Computed values

1. Σ37 (610)[001] symmetric tilt grain boundary in rock-salt MgO: DFT (r2SCAN) (remark: not checked against measurements) work of separation 1.05 J/m²